compound, space group, theory, result
AtMnO₂Sb, P2₁/m, r²SCAN+rVV10, Vzz at the Mn nucleus 3.15 ×10²¹ V/m²; asymmetry parameter of the electric field gradient at Mn 0.40; absolute value of eQV_zz/h at the manganese nucleus 25.1 MHz; highest-frequency Mn NQR line 7.32 MHz; Vzz at the Sb nucleus -25.8 ×10²¹ V/m²; asymmetry parameter of the electric field gradient at Sb 0.53
GeRu₄Sc₅, P4/mmm, r2SCAN meta-GGA, Vzz at the Ge nucleus -3.88 ×10²¹ V/m²; asymmetry parameter of the electric field gradient at Ge 0.00; absolute value of eQV_zz/h at the germanium nucleus 18.4 MHz; highest-frequency Ge NQR line 3.06 MHz
Ba₆I₃PSb₂, C2/m, r²SCAN+rVV10, Vzz at the Sb nucleus 4.71 ×10²¹ V/m²; asymmetry parameter of the electric field gradient at Sb 0.00; absolute value of eQV_zz/h at the antimony nucleus 61.8 MHz; highest-frequency Sb NQR line 18.5 MHz; Vzz at the P nucleus 1.21 ×10²¹ V/m²; asymmetry parameter of the electric field gradient at P 0.01
NaLiFe(PO4)F, Pnma, r²SCAN+U, Vzz at the Na nucleus 0.98 ×10²¹ V/m²; asymmetry parameter of the electric field gradient at Na 0.63; absolute value of eQV_zz/h at the sodium nucleus 2.48 MHz; highest-frequency Na NQR line 1.32 MHz
cesium lead bromide, P4/mbm, r²SCAN+rVV10, Vzz at the Cs nucleus 6.04 ×10²¹ V/m²; asymmetry parameter of the electric field gradient at Cs 0.59; absolute value of eQV_zz/h at the cesium nucleus 0.501 MHz; highest-frequency Cs NQR line 0.103 MHz; Vzz at the Pb nucleus 3.43 ×10²¹ V/m²; asymmetry parameter of the electric field gradient at Pb 0.00
C12H14I2N2Zn, C2/c, r²SCAN+rVV10, Vzz at the N nucleus -5.16 ×10²¹ V/m²; asymmetry parameter of the electric field gradient at N 0.41; absolute value of eQV_zz/h at the nitrogen nucleus 2.55 MHz; highest-frequency N NQR line 2.17 MHz; Vzz at the Zn nucleus -2.72 ×10²¹ V/m²; asymmetry parameter of the electric field gradient at Zn 0.24
CuLaSrTe₃, P2₁/m, r²SCAN+rVV10, Vzz at the Sr nucleus -1.78 ×10²¹ V/m²; asymmetry parameter of the electric field gradient at Sr 0.78; absolute value of eQV_zz/h at the strontium nucleus 13.2 MHz; highest-frequency Sr NQR line 2.08 MHz; Vzz at the La nucleus -1.96 ×10²¹ V/m²; asymmetry parameter of the electric field gradient at La 0.26
La3MgAl8, R3m, r2SCAN meta-GGA, Vzz at the Mg nucleus -0.14 ×10²¹ V/m²; asymmetry parameter of the electric field gradient at Mg 0.00; absolute value of eQV_zz/h at the magnesium nucleus 0.654 MHz; highest-frequency Mg NQR line 0.196 MHz
TaTe₄Ti, C2/m, r²SCAN+rVV10, Vzz at the Ti nucleus -3.56 ×10²¹ V/m²; asymmetry parameter of the electric field gradient at Ti 0.16; absolute value of eQV_zz/h at the titanium nucleus 21.3 MHz; highest-frequency Ti NQR line 4.55 MHz; Vzz at the Ta nucleus -17.7 ×10²¹ V/m²; asymmetry parameter of the electric field gradient at Ta 0.21
BaS₄Y₂, Cmcm, r²SCAN+rVV10, Vzz at the Ba nucleus 7.27 ×10²¹ V/m²; asymmetry parameter of the electric field gradient at Ba 0.26; absolute value of eQV_zz/h at the barium nucleus 41.5 MHz; highest-frequency Ba NQR line 21.0 MHz; Vzz at the Y nucleus -5.35 ×10²¹ V/m²; asymmetry parameter of the electric field gradient at Y 0.43
MnRb₂Se₄Zr, Fddd, r²SCAN+rVV10, Vzz at the Se nucleus 7.83 ×10²¹ V/m²; asymmetry parameter of the electric field gradient at Se 0.63
CaInIrO₆, P3̄1c, r2SCAN meta-GGA, Vzz at the Ca nucleus 0.63 ×10²¹ V/m²; asymmetry parameter of the electric field gradient at Ca 0.00; absolute value of eQV_zz/h at the calcium nucleus 0.624 MHz; highest-frequency Ca NQR line 0.134 MHz; Vzz at the In nucleus 6.22 ×10²¹ V/m²; asymmetry parameter of the electric field gradient at In 0.00
CuMoO4, Cmcm, r²SCAN+U, Vzz at the Cu nucleus -21.6 ×10²¹ V/m²; asymmetry parameter of the electric field gradient at Cu 0.09; absolute value of eQV_zz/h at the copper nucleus 115 MHz; highest-frequency Cu NQR line 57.5 MHz; Vzz at the Mo nucleus 2.94 ×10²¹ V/m²; asymmetry parameter of the electric field gradient at Mo 0.27
GaGdZn, P6₃/mmc, r2SCAN meta-GGA, Vzz at the Gd nucleus -3.70 ×10²¹ V/m²; asymmetry parameter of the electric field gradient at Gd 0.00; absolute value of eQV_zz/h at the gadolinium nucleus 114 MHz; highest-frequency Gd NQR line 56.9 MHz; Vzz at the Zn nucleus 6.74 ×10²¹ V/m²; asymmetry parameter of the electric field gradient at Zn 0.00
BCdF₆Na, C2, r2SCAN meta-GGA, Vzz at the B nucleus 0.29 ×10²¹ V/m²; asymmetry parameter of the electric field gradient at B 0.73; absolute value of eQV_zz/h at the boron nucleus 0.287 MHz; highest-frequency B NQR line 0.156 MHz
AuGaSc, P6̄2m, r2SCAN meta-GGA, Vzz at the Sc nucleus -1.54 ×10²¹ V/m²; asymmetry parameter of the electric field gradient at Sc 0.32; absolute value of eQV_zz/h at the scandium nucleus 8.18 MHz; highest-frequency Sc NQR line 1.73 MHz; Vzz at the Ga nucleus -4.22 ×10²¹ V/m²; asymmetry parameter of the electric field gradient at Ga 0.97
CrNi₅Zn₄, P4/mmm, r2SCAN meta-GGA, Vzz at the Cr nucleus -0.78 ×10²¹ V/m²; asymmetry parameter of the electric field gradient at Cr 0.00; absolute value of eQV_zz/h at the chromium nucleus 2.82 MHz; highest-frequency Cr NQR line 1.41 MHz
BaLaRh2N2, P-4m2, r2SCAN meta-GGA, Vzz at the Ba nucleus -13.1 ×10²¹ V/m²; asymmetry parameter of the electric field gradient at Ba 0.00; absolute value of eQV_zz/h at the barium nucleus 74.5 MHz; highest-frequency Ba NQR line 37.2 MHz; Vzz at the La nucleus -5.12 ×10²¹ V/m²; asymmetry parameter of the electric field gradient at La 0.00
I₂OSr₂, Ibam, r²SCAN+rVV10, Vzz at the Sr nucleus 10.6 ×10²¹ V/m²; asymmetry parameter of the electric field gradient at Sr 0.21; absolute value of eQV_zz/h at the strontium nucleus 77.8 MHz; highest-frequency Sr NQR line 12.9 MHz; Vzz at the O nucleus -0.97 ×10²¹ V/m²; asymmetry parameter of the electric field gradient at O 0.85
Pd2CuIn, Pmmn, r2SCAN meta-GGA, Vzz at the Pd nucleus -2.14 ×10²¹ V/m²; asymmetry parameter of the electric field gradient at Pd 0.45; absolute value of eQV_zz/h at the palladium nucleus 34.2 MHz; highest-frequency Pd NQR line 9.89 MHz; Vzz at the Cu nucleus 1.09 ×10²¹ V/m²; asymmetry parameter of the electric field gradient at Cu 0.00
Cu₂Ga₂NiPdTi₂, P4̄m2, r2SCAN meta-GGA, Vzz at the Ga nucleus 1.23 ×10²¹ V/m²; asymmetry parameter of the electric field gradient at Ga 0.12; absolute value of eQV_zz/h at the gallium nucleus 5.08 MHz; highest-frequency Ga NQR line 2.55 MHz
NpO₆SrV, P312, r²SCAN+U, Vzz at the Sr nucleus -3.06 ×10²¹ V/m²; asymmetry parameter of the electric field gradient at Sr 0.00; absolute value of eQV_zz/h at the strontium nucleus 22.6 MHz; highest-frequency Sr NQR line 3.76 MHz; Vzz at the V nucleus -9.75 ×10²¹ V/m²; asymmetry parameter of the electric field gradient at V 0.00
C8H5CrNO3, P21/c, r²SCAN+rVV10, Vzz at the N nucleus -9.35 ×10²¹ V/m²; asymmetry parameter of the electric field gradient at N 0.21; absolute value of eQV_zz/h at the nitrogen nucleus 4.62 MHz; highest-frequency N NQR line 3.71 MHz; Vzz at the Cr nucleus 3.17 ×10²¹ V/m²; asymmetry parameter of the electric field gradient at Cr 0.18
TlBeCl3, C2/m, r²SCAN+rVV10, Vzz at the Tl nucleus 4.03 ×10²¹ V/m²; asymmetry parameter of the electric field gradient at Tl 0.58; Vzz at the Be nucleus -0.23 ×10²¹ V/m²; asymmetry parameter of the electric field gradient at Be 0.91; absolute value of eQV_zz/h at the beryllium nucleus 0.295 MHz; highest-frequency Be NQR line 0.167 MHz
ClF₂HPb, P2₁/m, r2SCAN meta-GGA, Vzz at the Cl nucleus -2.53 ×10²¹ V/m²; asymmetry parameter of the electric field gradient at Cl 0.68; absolute value of eQV_zz/h at the chlorine nucleus 5.01 MHz; highest-frequency Cl NQR line 2.69 MHz
AlBa₂Si, Amm2, r2SCAN meta-GGA, Vzz at the Al nucleus 1.80 ×10²¹ V/m²; asymmetry parameter of the electric field gradient at Al 0.34; absolute value of eQV_zz/h at the aluminum nucleus 6.40 MHz; highest-frequency Al NQR line 1.88 MHz; Vzz at the Si nucleus -0.90 ×10²¹ V/m²; asymmetry parameter of the electric field gradient at Si 0.75
BiHfSnO6, P42nm, r2SCAN meta-GGA, Vzz at the Bi nucleus 14.0 ×10²¹ V/m²; asymmetry parameter of the electric field gradient at Bi 0.12; absolute value of eQV_zz/h at the bismuth nucleus 143 MHz; highest-frequency Bi NQR line 23.8 MHz; Vzz at the Hf nucleus 13.8 ×10²¹ V/m²; asymmetry parameter of the electric field gradient at Hf 0.41
CsIn2PuBr6, P1, r²SCAN+U, Vzz at the Cs nucleus -5.90 ×10²¹ V/m²; asymmetry parameter of the electric field gradient at Cs 0.49; absolute value of eQV_zz/h at the cesium nucleus 0.489 MHz; highest-frequency Cs NQR line 0.102 MHz
C₁₀H₈ClMnN₃O₂, P1̄, r²SCAN+rVV10, Vzz at the Mn nucleus -4.71 ×10²¹ V/m²; asymmetry parameter of the electric field gradient at Mn 0.25; absolute value of eQV_zz/h at the manganese nucleus 37.6 MHz; highest-frequency Mn NQR line 11.1 MHz; Vzz at the Cl nucleus 6.05 ×10²¹ V/m²; asymmetry parameter of the electric field gradient at Cl 0.08
HfIn₂Li₂Pt₂Ti, P4̄m2, r2SCAN meta-GGA, Vzz at the Li nucleus 0.00 ×10²¹ V/m²; Vzz at the Hf nucleus -1.70 ×10²¹ V/m²; asymmetry parameter of the electric field gradient at Hf 0.00; absolute value of eQV_zz/h at the hafnium nucleus 139 MHz; highest-frequency Hf NQR line 29.7 MHz; Vzz at the Ti nucleus 0.44 ×10²¹ V/m²
CrNpO₆Sr₂, P1̄, r²SCAN+U, Vzz at the Sr nucleus -3.80 ×10²¹ V/m²; asymmetry parameter of the electric field gradient at Sr 0.43; absolute value of eQV_zz/h at the strontium nucleus 28.0 MHz; highest-frequency Sr NQR line 4.60 MHz; Vzz at the Cr nucleus -0.46 ×10²¹ V/m²; asymmetry parameter of the electric field gradient at Cr 0.51
rubidium germanium iodide, Pnma, r²SCAN+rVV10, Vzz at the Rb nucleus 1.80 ×10²¹ V/m²; asymmetry parameter of the electric field gradient at Rb 0.73; absolute value of eQV_zz/h at the rubidium nucleus 5.81 MHz; highest-frequency Rb NQR line 3.15 MHz; Vzz at the Ge nucleus -2.68 ×10²¹ V/m²; asymmetry parameter of the electric field gradient at Ge 0.18